Computed values

## hexagonal Ca2 Ir3 Ti1 (space group No. 194), Sc_Ti, 1 in 6
DFT-r2SCAN results
DOS within ~0.4 eV of E_F: 0.656 states/eV per atom

## L12 Fe3Pt (space group Pm-3m)
SOGGA results
DOS within ~0.4 eV of E_F: 1.215 states/eV per atom
spin polarization ratio near the Fermi energy: -30.05 %
largest on-site spin moment: 2.593 Bohr magnetons
measured: ordered moment = 2.7 μB (Cu3Au type, for Fe, 4.2 K, atomically ordered)

## ScHf5C6 (space group C2/m)
DFT-r2SCAN results
DOS within ~0.4 eV of E_F: 0.215 states/eV per atom

## trigonal Mo2 Se8 V1 W1 (space group No. 156)
rVV10 results
DOS within ~0.4 eV of E_F: 0.171 states/eV per atom
spin polarization ratio near the Fermi energy: -24.88 %
largest on-site spin moment: 0.925 Bohr magnetons

## tetragonal Cu1 Ni1 Ti4 (space group No. 123)
r²SCAN+rVV10 results
DOS within ~0.4 eV of E_F: 0.713 states/eV per atom

## triclinic Mo2 N1 Nb2 O9 (space group No. 1), middle pair
DFT-r2SCAN results
DOS within ~0.4 eV of E_F: 0.201 states/eV per atom
defect–defect interaction energy (negative if attractive): -0.898 eV

## cubic Ag7 Sn1 (space group No. 225), Ge_Sn, 1 in 4
r²SCAN+SOC results
remark: doubtful
DOS within ~0.4 eV of E_F: 0.282 states/eV per atom

## orthorhombic As1 C1 Mo3 (space group No. 63)
DFT-HSE06 results
DOS within ~0.4 eV of E_F: 0.552 states/eV per atom